First-principles data

At the r²SCAN+rVV10 level, a free-standing HfO2 slab (parent phase: antipolar orthorhombic Pbca, orientation: (211), cation layers: 5) (ε∥ = -1.5% (biaxial), both faces clean, (hkl) in the 10.0 × 5.2 × 5.0 Å setting) (remark: not checked against measurements; the k-mesh can miss a band edge) shows a mean IE of the two faces of 7.17 eV, an electron affinity E_vac − EC (avg. of both sides) of 2.83 eV and a calculated bandgap (counting any surface states) of 4.34 eV.

According to HSE06 on r²SCAN+rVV10 geometries, a c-ZrO2 (111) slab in vacuum (Fm-3m, 4 cation layers) (bare surfaces, constrained to its original symmetry) (remark: this method missed its lab check; keeps its phase only while its symmetry is held; the k-mesh can miss a band edge) has a depth of the bulk valence band maximum below the average of the two surface vacuum levels of 7.82 eV.

At the r²SCAN+rVV10 level, a freestanding (-111)-oriented monoclinic Hf0.5Zr0.5O2 (P21/c) thin film with a thickness of 6 cation layers (ordered in alternate Hf and Zr planes, 2×1 simulation cell, zero adsorbate coverage) (remark: the same calculation in HSE06 missed its lab check; the k-mesh can miss a band edge) shows a depth of the bulk valence band maximum below the average of the two surface vacuum levels of 7.21 eV.